Within PBEsol ΔSCF on r²SCAN+rVV10 geometries, a C atom (bonded to H, 2 C and Mg; one of 7 alike) of intact adsorbed MgCp2 on SiO2(101) (α-cristobalite, single SiOH: 4.9 nm⁻²) (coverage 0.61 per nm²) (remark: not checked against measurements; partly dissociated, with a bond stretched by over 18%) is found to have a shift in carbon 1s binding energy from that of carbon bonded to H, 2 C and Mg in gaseous bis(cyclopentadienyl)magnesium of -0.53 eV.
Within r²SCAN ΔSCF on r²SCAN+rVV10 geometries, a C atom (bonded to 2 H and 2 C; one of 2 alike) of intact adsorbed tricarbonyl(1,3-cyclohexadiene)ruthenium on pristine Ru(0001) (coverage 0.99 per nm²) (remark: not checked against measurements; at best metastable, as a reacted form is lower; a charge-transfer final state, so the main line may lie higher) is found to have a core-level C 1s binding-energy shift (relative to C bonded to 2 H and 2 C in gaseous Ru(chd)(CO)3, after adding the adsorbate-free surface's work function) of -0.87 eV and a final-state (screening) part of the C 1s shift (relative to C bonded to 2 H and 2 C in gaseous Ru(chd)(CO)3, after adding the adsorbate-free surface's work function) of -1.52 eV.